DFT results

Crystal & Symmetry & System & Method & E$_{surf}$ [J m⁻²] \\
\hline
Au2AgZn & R-3m & (11-20) surface, 7.2 Å film & PBEsol & 1.18 \\